formula  case  theory  remark  tungsten–hydrogen bond length [Å]  d_min(W–W) [Å]  largest bond length d(W–W) [Å]  W–C bond length to the adsorbate [Å]
bare W(110)  surface W atom (bonded to H and 10 W, and to C of the adsorbate; level with the adsorbate-free surface's top heavy atom; one of 2 alike) beside reacted SiMe2(NMe2)2 (split into C5H15N2Si (on W) and CH3 (on W)), coverage 0.88 per nm²  r2SCAN+rVV10  other products may be lower  2.20  2.70  3.16  2.42